{"formula": "amorphous 2:3:1 indium-gallium-zinc oxide", "case": "Ga atom (bonded to 5 O; 3.93 Å from the defect) (the lower in coupling of 2 such) at an O vacancy holding one H (charge +1; as H on metal; the missing O was bonded to 2 Ga and 1 Zn; nearest metals Ga at 1.7 Å, Ga at 1.7 Å, Zn at 2.6 Å, Ga at 3.5 Å and Zn at 3.5 Å)", "xc": "r2SCAN meta-GGA", "remark": "such values missed their lab check; a learned potential made the glass; includes a lasting rearrangement of the glass", "C_Q(⁷¹Ga) [MHz]": -22.6, "quadrupolar asymmetry": 0.42}
{"formula": "m-HfO2 (101) slab in vacuum (P21/c, 8 cation layers)", "case": "3 H2O(ads) per side per cell, cell area 41 Å²", "xc": "r²SCAN+rVV10", "remark": "not checked against measurements", "surface stress component parallel to the 5.18 Å lattice vector (positive = tensile) [N/m]": 0.81, "surface stress τ transverse to the 5.18 Å unit-cell edge (τ > 0 tensile) [N/m]": -1.11, "absolute off-diagonal component of the surface stress tensor, with one axis along the 5.18 Å cell edge [N/m]": 0.02}
{"formula": "CoSi", "sg": "P213", "case": "interstitial N, most stable site, N next to 2 Si and 3 Co", "xc": "r2SCAN meta-GGA", "smallest ħω of the three localized N modes in a rigid host lattice [meV]": 51, "ħω_2 of N in the frozen host (ω1 ≤ ω2 ≤ ω3) [meV]": 85, "highest of the three localised-mode energies of nitrogen (frozen host) [meV]": 115}
{"formula": "the reaction Rh(Me-amd)(CO)2* → Rh(Me-amd)(CO)* + CO* on Rh(111) precovered with 6.4 CH3 per nm²", "case": "1.57 nm² cell, Me-amd: N,N'-dimethylacetamidinate", "xc": "r²SCAN+rVV10//rev-vdW-DF2", "remark": "the same calculation in rev-vdW-DF2 missed its lab check on clean surfaces' barriers; the saddle has no imaginary mode on a rigid slab; any barrier to entering the layer is left out; the slab's lower magnetic state isn't used", "ETS relative to the gas-phase reactant [eV]": -2.80}
{"formula": "gas-phase ligand-exchange reaction RhCl(CO)2 + SiF4 → RhF(CO)2 + SiClF3", "xc": "ωB97X-D3(BJ)", "r(Rh–F) for the bond formed in the first product [Å]": 1.90, "Mayer bond order of the first product's new rhodium–fluorine bond": 0.62, "Hirshfeld atomic charge of rhodium in product 1 [e]": 0.34, "newly formed Si–Cl bond distance in product 2 [Å]": 2.00, "Mayer bond index for the Si-Cl bond formed in the second product": 1.28, "q(Si) (Hirshfeld, second product) [e]": 0.59}
{"formula": "amorphous 2:1:3 indium-gallium-zinc oxide", "case": "Zn atom (bonded to 4 O at 1.90 to 2.10 Å), pristine structure from quench run 4", "xc": "HSE06 on r²SCAN geometries", "remark": "such values missed their lab check; a learned potential made the glass", "C_Q(⁶⁷Zn) [MHz]": -27.5}
{"formula": "amorphous ternary oxide containing gallium and zinc in a mole ratio of 2 to 1", "case": "O atom (bonded to 2 Ga and 1 Zn at 1.85 to 1.92 Å), pristine structure from quench run 8", "xc": "r2SCAN meta-GGA", "remark": "such values missed their lab check; a learned potential made the glass", "nuclear quadrupole coupling constant C_Q of ¹⁷O [MHz]": 4.99, "quadrupolar asymmetry": 0.72}
{"formula": "alpha-GeSe", "sg": "Pnma", "case": "interstitial Pd", "xc": "HSE06 hybrid DFT", "remark": "a lower state may be missing; less sure for a partly filled d or f shell; a charge may not be stable; this method missed its lab check", "charge-state transition level (2+/+) referenced to the VBM [eV]": 0.27, "charge-state transition level (2+/+) under the CBM [eV]": 1.09, "charge-state transition level (+/0) referenced to the VBM [eV]": 0.38, "charge-state transition level (+/0) under the CBM [eV]": 0.99}
{"formula": "amorphous GeS2", "case": "one CO2 molecule, at one cell's bottleneck, in a ring of 10 Ge and 10 S atoms, centred 2.76 Å from the nearest atom of the undisturbed glass, closest contact O to S 2.96 Å", "xc": "r²SCAN+rVV10", "remark": "a learned potential made the glass", "length of the jump through the saddle point [Å]": 2.9, "largest net atomic displacement in the glass network on barrier crossing [Å]": 0.4, "ETS − E(shallower site) for that single hop at coarser settings [eV]": 0.16, "saddle-point energy of that single hop relative to its lower-energy endpoint (lower-precision settings) [eV]": 0.21}
{"formula": "amorphous ternary oxide containing indium and gallium in a mole ratio of 3 to 1", "case": "O atom (bonded to 3 In and 1 Ga; 3.51 Å from the defect) at an O vacancy holding one H (charge +1; as H on metal; the missing O was bonded to 3 In; nearest metals In at 2.2 Å, In at 2.5 Å, In at 2.6 Å, In at 2.8 Å and Ga at 3.0 Å)", "xc": "LAK on r²SCAN geometries", "remark": "such values missed their lab check; a learned potential made the glass", "nuclear quadrupole coupling constant C_Q of ¹⁷O [MHz]": 2.13}
{"formula": "amorphous Al2O3 on an amorphous InGaZnO4 substrate", "case": "added F atom (bonded to 1 Al at 1.76 Å and 1 In at 2.28 Å with an angle of 134°; 0.4 Å into the amorphous Al2O3 from the interface) at an O vacancy with added H and F (charge +2; 0.1 Å into the amorphous Al2O3 from the interface) in a stack", "xc": "HSE06 hybrid DFT", "remark": "one small model of the interface; includes a wider rearrangement of the stack", "ground-state IAO charge of F [e]": -0.51}
{"formula": "In2O3 in the amorphous state", "case": "O atom (neighbours In at 2.06 Å (which has 5 O), In at 2.17 Å (6 O), In at 2.20 Å (4 O); 2.69 Å from the defect) at an O vacancy with one H 2.8 Å away (charge -1; as H on metal; the missing O was bonded to 4 In; the metals nearest to the vacant site are In at 1.8 Å, In at 2.1 Å, In at 2.1 Å, In at 2.6 Å and In at 3.7 Å)", "xc": "HSE06 on r²SCAN geometries", "remark": "such values missed their lab check; a learned potential made the glass; it may ionize in a larger cell; metals trap two of the electrons, and in HSE06 such forms are almost never as stable as charge +1", "nuclear quadrupole coupling constant C_Q of ¹⁷O [MHz]": 3.85, "quadrupolar asymmetry": 0.04}
{"formula": "single Sb adatom on 1L-MoSe2", "case": "adsorbed without reacting with the surface", "xc": "HSE06+D3(BJ)//r²SCAN+rVV10", "remark": "the same calculation in r2SCAN+rVV10 missed its lab check", "energy released on adsorbing a free atom from vacuum (positive if exothermic) [eV]": 0.49}
{"formula": "NbOI2-structured monolayer TiOI2", "case": "energy-minimized from a polar starting model", "xc": "r²SCAN+rVV10", "remark": "not checked against measurements", "thickness between the outermost atomic planes [Å]": 3.99, "in-plane P_2D [pC/m]": 184, "metal-ion effective charge averaged over its polar off-centering [e]": 8.6}
{"formula": "α-cristobalite SiO2 cut along the (101) plane and hydroxylated to 4.9 Q³ Si–OH groups per nm²", "case": "etch step (*CH2)2(*O)SiF + HF(g) + H2O(g) → (*CH2)2SiF2 + *OH + H2O(g) (HF breaking the Si-O back bond, with H2O as the proton's relay; CH2 in place of two of the site's O neighbours), computational cell spanning 1.63 nm² in the surface plane", "xc": "HSE06-D3(BJ)//r²SCAN+rVV10 with a ωB97M-V cluster correction", "remark": "r2SCAN+rVV10 missed its lab check on barriers; a higher saddle may lie on the way; a lower path may exist; the saddle covers only a later part of the step", "activation energy Ea with respect to the adsorbed reactant state [eV]": 2.41, "ΔETS vs. isolated reactants [eV]": 1.15}
{"formula": "amorphous 3:2:1 indium-gallium-zinc oxide", "case": "O atom (bonded to 1 In and 2 Ga; 3.03 Å from the defect) at an O vacancy holding one H (charge -1; as H on metal; the missing O was bonded to 2 In, 1 Ga and 1 Zn; nearest metals Zn at 1.8 Å, Ga at 2.0 Å, In at 2.2 Å, In at 2.6 Å and In at 3.3 Å)", "xc": "HSE06 on r²SCAN geometries", "remark": "such values missed their lab check; a learned potential made the glass; it may ionize in a larger cell; metals trap two of the electrons, and in HSE06 such forms are almost never as stable as charge +1; includes a lasting rearrangement of the glass", "nuclear quadrupole coupling constant C_Q of ¹⁷O [MHz]": 5.83}
{"formula": "Cl loss from SiHCl3* to give SiHCl2* and Cl* on the Si-terminated (10-12) facet of NbSi2 already carrying 13.7 Si adatoms per nm²", "case": "1.53 nm² of surface per periodic cell", "xc": "RPBE//rev-vdW-DF2", "remark": "not checked against measurements; the surface itself rearranges; the layer has a lower arrangement that the search missed", "reaction energy relative to isolated adsorbed species, without coadsorbate interactions [eV]": -1.20}
{"formula": "SnS-type SnGeSeTe monolayer with Ge and Se on top and Sn and Te on the bottom", "case": "fixed-lattice uniform reversal", "xc": "HSE06 on r²SCAN+rVV10 geometries", "remark": "not checked against measurements; not at this method's own saddle", "polarization switching barrier [meV per 4-atom cell]": 345.97}
{"formula": "Co", "sg": "Fm-3m", "case": "pair of substitutional copper (replacing cobalt) and interstitial carbon atoms, 108-atom host supercell", "xc": "r2SCAN meta-GGA", "remark": "not checked against measurements; r2SCAN overstates cobalt's moment; only an order of magnitude, with no vibrational entropy", "base-10 logarithm of the mass-action constant for pair formation at 100 °C (dilute solution, concentrations per host atom)": 2.1, "base-10 logarithm of the mass-action constant for pair formation at 400 °C (dilute solution, concentrations per host atom)": 1.8}
{"formula": "Si2Cl6 adsorbed on fluorinated rutile TiO2(110), with 5.2 terminal F and 5.2 bridging F per nm²", "case": "coverage 0.87 per nm², intact", "xc": "r²SCAN+rVV10", "remark": "the surface is metastable, as it has a lower form; at best metastable, as a reacted form is lower in r2SCAN+rVV10", "surface distortion energy [eV]": 0.01, "deformation energy of the adsorbate [eV]": 0.08, "interaction energy of the deformed adsorbate and surface [eV]": -0.61, "nonlocal dispersion component of E_ads [eV]": -0.47}
{"formula": "RhSi", "sg": "Pnma", "case": "P migration by the interstitial mechanism, at rest P takes a site of Si and pushes that atom out, in the slowest direction, along [100]", "xc": "RPBE + harmonic transition-state theory on rescaled r²SCAN geometries and vibrations", "remark": "not checked against measurements; the lowest interstitial has a host atom off its site, which may take a high barrier to reach; in the undisturbed crystal it would dissolve less, bind to vacancies more strongly and perhaps move faster; one saddle of the network is mostly a move of host atoms, with an assumed prefactor; one hop wasn't confirmed by a DFT saddle, so a barrier may be higher; most of the impurity would be trapped at vacancies, so a measured diffusivity would be lower; reaching this path from the most stable site may cost more", "log10 of the diffusion coefficient in m²/s at 100 °C": -22.2, "log10 of the diffusion coefficient in m²/s at 400 °C": -15.5, "log10 of the diffusion coefficient in m²/s at 800 °C": -12.4, "diffusion activation energy Q (from the slope of the Arrhenius plot at 400 °C) [eV]": 1.12, "common logarithm of the diffusion frequency factor D₀ in m²/s at 400 °C": -7.2}
{"formula": "h-BN", "sg": "P63/mmc", "case": "B on N's site next to N on B's site, at the measured lattice, charge -1, spin 1/2, about C1 symmetry, nucleus: B with 2 N at 1.44 to 1.49 Å and 1 B at 1.60 Å, with the most spin", "xc": "HSE06 hybrid DFT", "remark": "this charge is never the stable one; in a test radical the isotropic part was over 25% off the all-electron value", "isotropic component of the boron-11 hyperfine interaction [MHz]": 1.15, "b(¹¹B) (A∥ = a + 2b) [MHz]": 19.3}
{"formula": "gaseous RuOCl", "case": "name: chlorooxoruthenium", "xc": "binary-encounter-Bethe (BEB) theory on G0W0 levels//ωB97X-D3(BJ)", "remark": "not checked against measurements; a ground state's spin is unsure", "total EI cross section (10 eV) [Å²]": 0.0523, "total EI cross section (12 eV) [Å²]": 0.466, "total EI cross section (15 eV) [Å²]": 1.84, "total EI cross section (20 eV) [Å²]": 4.27, "total EI cross section (30 eV) [Å²]": 7.37, "total EI cross section (50 eV) [Å²]": 9.92}
{"formula": "β-Si3N4", "sg": "P6_3/m", "case": "C(Si)-V(N) associate, 3-coordinate N site, mean N–Si bond length 1.73 Å, spin-only moments 1 μB (charge 0) and 0 μB (charge -1), charge -1 in a higher-lying local minimum", "xc": "HISS", "remark": "such barriers missed their lab check, and real ones can be far lower", "classical activation energy for electron capture at charge 0, from the CC diagram [eV]": 0.14, "Eb (Marcus), electron capture, q = 0 [eV]": 0.05, "Eb (Marcus), hole capture, q = -1 [eV]": 2.02}